MgTaAu6 [P4/mmm]
functional: OFR2
ΔE_f: -0.07 eV/atom

Zr3Co4Ge2Si2 [Immm]
functional: MACE-MPA-0 (machine-learned potential)
ΔE_f: -0.75 eV/atom

GeMo2C2Sn [I-4m2, #119]
functional: r2SCAN
remark: doubtful: it includes the strain energy of another functional's geometry
ΔE_f: 0.82 eV/atom

InCr2VB4 [Pmmm, #47]
functional: HSE06
ΔE_f: -0.17 eV/atom

GaFe4Sc5 [P4/mmm, #123]
functional: r2SCAN
ΔE_f: -0.09 eV/atom

Rh3Ta2 [I4/mmm, #139]
functional: PET-OMat-S (machine-learned potential)
ΔE_f: -0.48 eV/atom

Al3InP2As2 [R3m, #160]
functional: vdW-DF2
ΔE_f: -0.63 eV/atom

Tl2SiS3 [C2/m, #12]
functional: r2SCAN
ΔE_f: -0.71 eV/atom

orthorhombic magnesium metasilicate perovskite
functional: MACE-MPA-0 (machine-learned potential)
ΔE_f: -2.74 eV/atom
expt.: formation enthalpy -1445.1 kJ/mol (perovskite (orthorhombic), 298 K)

Lu2SbBi [R-3m]
functional: optB88-vdW
remark: doubtful: it includes the strain energy of another functional's geometry
ΔE_f: -0.90 eV/atom

Mo5NbTi2 [P4/mmm, #123]
functional: SOGGA11
remark: doubtful: it includes the strain energy of another functional's geometry
ΔE_f: -0.09 eV/atom

In4NAsSb2 [P3m1]
functional: OFR2
remark: doubtful: it includes the strain energy of another functional's geometry
ΔE_f: 0.04 eV/atom

Ta7PbO9 [P4/mmm, #123]
functional: PBEsol
ΔE_f: -2.09 eV/atom

Hg2Cd2S3Se [Pm, #6]
functional: rSCAN
remark: doubtful: it includes the strain energy of another functional's geometry
ΔE_f: -0.50 eV/atom

Mn6B2Si [Immm, #71]
functional: r2SCAN
ΔE_f: -0.04 eV/atom

MnFe5Tl4 [P4/mmm]
functional: PET-OMat-S (machine-learned potential)
remark: doubtful: it relaxed to a cell whose proportions differ from the given one's by over 8%
ΔE_f: 0.58 eV/atom